hafnium oxide in Pca21, H–vacancy complex (H_i–V_Hf) | PBE0 (remark: v_Hf–H_i(-5) may not be converged) | (3-/5-) level relative to the valence band maximum 5.60 eV
2H-MoS2 in P63/mmc, F on S's site next to Ta on Mo's site | DFT-HSE06 | (0/1-) level relative to the valence band maximum 1.03 eV | (0/1-) level's depth below the conduction band minimum 0.41 eV
MgSSeZn in R3m, Zn vacancy (VZn) | r2SCAN with HSE06 band edges (remark: further charges may be stable) | (1-/2-) level relative to the valence band maximum 1.53 eV | (1-/2-) level's depth below the conduction band minimum 1.49 eV
MgCd4Se5 in I-4, Cd vacancy | DFT-HSE06 (remark: further charges may be stable) | (2+/0) level relative to the valence band maximum 0.71 eV | (2+/0) level's depth below the conduction band minimum 1.23 eV | (0/2-) level relative to the valence band maximum 0.93 eV | (0/2-) level's depth below the conduction band minimum 1.01 eV
wurtzite AlN in P63mc, Li on Al's site next to interstitial H | PBE0 | (1+/0) level relative to the valence band maximum 0.89 eV | (0/1-) level relative to the valence band maximum 1.46 eV | (1-/3-) level relative to the valence band maximum 5.41 eV
wurtzite ZnO in P63mc, Sn on Zn's site next to a vacancy of Zn | PBE0 | (2+/1+) level relative to the valence band maximum 0.44 eV | (1+/0) level relative to the valence band maximum 0.85 eV
hafnium tetraiodide in C2/c, Al on the Hf site (AlHf) | r2SCAN+rVV10 with HSE06 band edges | (1+/0) level relative to the valence band maximum 0.16 eV | (1+/0) level's depth below the conduction band minimum 2.70 eV | (0/1-) level relative to the valence band maximum 0.88 eV | (0/1-) level's depth below the conduction band minimum 1.99 eV
CuKS in Pnma, Mg on the Cu site (MgCu) | r2SCAN+rVV10 with HSE06 band edges | (1+/0) level relative to the valence band maximum 1.89 eV | (1+/0) level's depth below the conduction band minimum 1.05 eV